Computed values

## tetragonal Ta2SrPbO6 (P4/mmm), biaxially strained by +1.5% in the (110) plane
PET-OMAD-S (machine-learned potential) results
energy relative to the unstrained cell: 4.691 meV/atom
mean in-plane stress, positive in tension: 3.734 GPa

## MoTeSe (R3m), +3% biaxial strain in the (0001) plane
optB88-vdW results
energy relative to the unstrained cell: 21.31 meV/atom
mean in-plane stress, positive in tension: 4.546 GPa

## cubic Ga4ZnCdO8 (F-43m), +1% strain applied along the [001] axis
DFT (PBEsol) results
energy relative to the unstrained cell: 0.292 meV/atom
uniaxial stress, positive in tension: 1.004 GPa

## orthorhombic TiHfGe2 (Pmma), under uniaxial strain of -3.6% in the [001] direction, other dimensions fixed
DFT (PBEsol) results
remark: doubtful
energy relative to the unstrained cell: 10.37 meV/atom

## MgCuSe2 (P3m1), +4.5% shear strain between [11-20] and [0001]
r2SCAN meta-GGA results
remark: doubtful: it includes the strain energy of another functional's geometry
energy relative to the unstrained cell: 1.343 meV/atom

## monoclinic MoHfGaAlO8 (Cm), biaxially strained by +1.2% in the (010) plane
PET-MAD-S 1.6 (machine-learned potential) results
energy relative to the unstrained cell: 3.277 meV/atom
mean in-plane stress, positive in tension: 3.522 GPa

## monoclinic NbLiO3 (C2/m), -1.6% strain applied along the [100] axis
MACE-MPA-0 (machine-learned potential) results
energy relative to the unstrained cell: 1.449 meV/atom
uniaxial stress, positive in tension: -2.248 GPa

## orthorhombic Li8SiGeO8 (Amm2), under uniaxial strain of +1.6% in the [010] direction, other dimensions fixed
rigid-ion Morse (force field) results
energy relative to the unstrained cell: 1.271 meV/atom
uniaxial stress, positive in tension: 2.644 GPa